First-principles data

VN [P-6m2], Si migration by the interstitial mechanism by RPBE on r²SCAN geometries (remark: not checked against measurements) => migration barrier in all three dimensions 2.28 eV, highest saddle-point energy along the Si diffusion path relative to bulk Si 10.07 eV
titanium nitride (TiN) [Fm-3m, No. 225], vacancy-assisted Rh migration, on Ti's site, paired with a vacancy of Ti by r2SCAN meta-GGA (remark: not checked against measurements; activation energies built on it missed their lab check) => migration barrier in all three dimensions 2.97 eV, energy of the highest solute–vacancy exchange transition state above the lowest-energy solute–vacancy pair 1.29 eV
Ti2AlC [P63/mmc, No. 194], vacancy-assisted Sb migration, on Al's site, paired with a vacancy of Al by optB86b-vdW on r²SCAN geometries (remark: not checked against measurements; activation energies built on it missed their lab check) => in-plane migration barrier, (001) plane 0.84 eV, energy of the highest solute–vacancy exchange transition state above the lowest-energy solute–vacancy pair 0.77 eV
diffusion of the F interstitial or interstitialcy along the (10-12) twin boundary in WC-type TaN by GGA-PBEsol (remark: not checked against measurements; may depend on the cell's width) => barrier height for diffusive migration along [10-1-1] 4.01 eV, lowest activation energy for migration along the boundary minus that in the bulk -1.56 eV, migration barrier in the easiest direction minus the bulk's, plus the segregation energy -4.99 eV
diffusion of the interstitial C along the coincidence interface of C54 TiSi2(001) with N-terminated wurtzite AlN(000-1), matched at 4:9 surface cells, rotated by 0.1°, AlN strained by 2.5% and 1.9%, with a the shortest axis and c the longest by GGA-PBEsol (remark: the same calculation in r2SCAN missed its lab check; an idealized interface) => barrier height for diffusive migration along [110] 1.90 eV, E_m in the plane, perpendicular to [110] 2.17 eV, lowest activation energy for migration along the boundary minus that in the bulk 0.95 eV, migration barrier in the easiest direction minus the bulk's, plus the segregation energy -1.21 eV
CoSi2 [Fm-3m], Hf migration by the vacancy mechanism, starting from Hf on Co's site and a vacancy of Co, whose lowest pair has Hf moved to Si's site by optB86b-vdW on r²SCAN geometries (remark: not checked against measurements; a structure wasn't relaxed in its final electronic state; an upper bound; activation energies built on it missed their lab check) => migration barrier in all three dimensions 2.77 eV, energy of the highest solute–vacancy exchange transition state above the lowest-energy solute–vacancy pair 1.93 eV
zinc-blende boron nitride, As diffusing interstitially, path: the lowest for long-range travel, charge -1 by GGA-PBEsol (remark: not checked against measurements) => migration barrier E_m 6.11 eV
diffusion of the pair of substitutional Sb and a vacancy on Si sites along the coincidence interface of tetragonal MoSi2(110) with N-terminated TiN(111), matched at 4:9 surface cells, rotated by 0.1°, TiN strained by 0.9% and 0.6% by GGA-PBEsol (remark: the same calculation in r2SCAN missed its lab check; an idealized interface) => barrier height for diffusive migration along [-111] 2.18 eV, E_m in the plane, perpendicular to [-111] 2.18 eV, lowest activation energy for migration along the boundary minus that in the bulk 1.21 eV, migration barrier in the easiest direction minus the bulk's, plus the segregation energy -0.48 eV
diffusion of the pair of substitutional P and a vacancy on Si sites along the (114)[1-10] symmetric tilt grain boundary in C11b WSi2 by r2SCAN meta-GGA (remark: not checked against measurements) => barrier height for diffusive migration along [1-10] 1.35 eV, barrier height for diffusive migration along [22-1] 2.56 eV, lowest activation energy for migration along the boundary minus that in the bulk 0.37 eV, migration barrier in the easiest direction minus the bulk's, plus the segregation energy -1.31 eV
zirconium disilicide (ZrSi2) [Cmcm, No. 63], vacancy-assisted Pd migration, on Zr's site, paired with a vacancy of Zr, axes c < a < b by r2SCAN meta-GGA (remark: not checked against measurements; activation energies built on it missed their lab check) => energy barrier for migration parallel to [100] 3.38 eV, upper estimate of the hopping barrier for two-dimensional migration within the (010) plane 3.67 eV, energy of the highest solute–vacancy exchange transition state above the lowest-energy solute–vacancy pair 3.38 eV
iridium monosilicide (IrSi) [Pnma, No. 62], Ta diffusing interstitially, axes b < a < c by r2SCAN meta-GGA (remark: not checked against measurements) => energy barrier for migration parallel to [010] 1.59 eV, in-plane migration barrier, (100) plane 2.00 eV, migration barrier in all three dimensions 2.09 eV, highest saddle-point energy along the Ta diffusion path relative to bulk Ta 3.67 eV, relative energy of the true interstitial configuration, referenced to the most stable configuration with the atom on a host site 1.16 eV, direct interstitial hopping barrier (no intermediate substitutional configuration) 0.93 eV
vanadium aluminum carbide (V2AlC) [P63/mmc, No. 194], Rh diffusing interstitially by PBEsol on r²SCAN geometries (remark: not checked against measurements) => in-plane migration barrier, (001) plane 0.25 eV, highest saddle-point energy along the Rh diffusion path relative to bulk Rh 2.42 eV
titanium monosilicide (TiSi) [Pnma, No. 62], vacancy-assisted Li migration, on Si's site, paired with a vacancy of Si, axes b < c < a by optB86b-vdW on r²SCAN geometries (remark: not checked against measurements; activation energies built on it missed their lab check) => energy barrier for migration parallel to [010] 2.31 eV, upper estimate of the hopping barrier for two-dimensional migration within the (001) plane 2.76 eV, upper limit on the migration energy for diffusion in all three dimensions 2.87 eV, energy of the highest solute–vacancy exchange transition state above the lowest-energy solute–vacancy pair 2.31 eV
Ta4N3 [I4/mmm, No. 139], Li diffusing interstitially, vacancy-ordered rock-salt structure by optB86b-vdW on r²SCAN geometries (remark: not checked against measurements) => in-plane migration barrier, (001) plane 1.68 eV, migration barrier in all three dimensions 2.53 eV, highest saddle-point energy along the Li diffusion path relative to bulk Li 5.38 eV
cubic gallium phosphide, Ag diffusing interstitially, path: the lowest for long-range travel, charge +1 by HSE06 hybrid DFT (remark: not checked against measurements) => migration barrier E_m 0.38 eV
tungsten (W) [Im-3m, No. 229], Nb–vacancy pair moving on the W sublattice, path: the lowest for long-range travel by r2SCAN meta-GGA => migration barrier E_m 1.87 eV
ruthenium (Ru) [P63/mmc, No. 194], vacancy-assisted Be migration, on Ru's site, paired with a vacancy of Ru by RPBE on r²SCAN geometries (remark: not checked against measurements) => migration barrier in all three dimensions 1.49 eV, energy of the highest solute–vacancy exchange transition state above the lowest-energy solute–vacancy pair 0.65 eV, binding energy of the solute–vacancy pair (positive values mean binding) 0.17 eV
Ru2Al3 [I4/mmm, No. 139], vacancy-assisted Ag migration, on Ru's site, paired with a vacancy of Ru by RPBE on r²SCAN geometries (remark: not checked against measurements; an upper bound; activation energies built on it missed their lab check) => in-plane migration barrier, (001) plane 3.10 eV, upper limit on the migration energy for diffusion in all three dimensions 6.13 eV, energy of the highest solute–vacancy exchange transition state above the lowest-energy solute–vacancy pair 1.95 eV
ScAl [Pm-3m], In migration by the vacancy mechanism, starting from In on Sc's site and a vacancy of Sc, whose lowest pair has In moved to Al's site by PBEsol on r²SCAN geometries (remark: not checked against measurements; the whole cell distorts, so it may depend on the cell's size; an upper bound; activation energies built on it missed their lab check) => migration barrier in all three dimensions 1.72 eV, energy of the highest solute–vacancy exchange transition state above the lowest-energy solute–vacancy pair 1.22 eV
diffusion of the pair of substitutional Ru and a vacancy on Al sites in bulk θ-CuAl2 by r2SCAN meta-GGA (remark: not checked against measurements) => migration activation energy 1.18 eV
diffusion of the Ti vacancy in bulk C54 TiSi2 by rev-vdW-DF2 (remark: the same calculation in r2SCAN missed its lab check) => migration activation energy 3.67 eV
periclase (magnesium oxide), He diffusing interstitially, path: the lowest for long-range travel, charge 0 by r2SCAN meta-GGA (remark: not checked against measurements) => migration barrier E_m 0.79 eV, activation volume for migration (positive when the barrier increases with pressure) 3.3 Å³, strain derivative of the migration barrier for biaxial strain in the (001) plane (tensile positive), minimum over orientations -196 meV/%, rate of change of the diffusion barrier with equibiaxial tensile strain in the (001) plane, highest value over orientations 28 meV/%, lowest (signed) strain coefficient of the migration energy among orientations, under uniaxial tension along [110] -134 meV/%, highest change in migration barrier per unit tensile strain over all orientations, uniaxial stress along [110] 13 meV/%
diffusion of the interstitial H along the coincidence interface of Si-terminated CoSi2(111) with N-terminated wurtzite AlN(000-1), matched at 9:13 surface cells, rotated by 13.9°, AlN strained by 0.7% and 0.7% by r2SCAN meta-GGA (remark: this method missed its lab check; an idealized interface) => barrier height for diffusive migration along [-101] 1.02 eV, barrier height for diffusive migration along [1-21] 1.02 eV, lowest activation energy for migration along the boundary minus that in the bulk 0.82 eV, migration barrier in the easiest direction minus the bulk's, plus the segregation energy -0.19 eV
Nb2N [P-31m], Be migration by the interstitial mechanism by r2SCAN meta-GGA (remark: not checked against measurements) => in-plane migration barrier, (001) plane 2.11 eV, migration barrier in all three dimensions 3.00 eV, highest saddle-point energy along the Be diffusion path relative to bulk Be 4.10 eV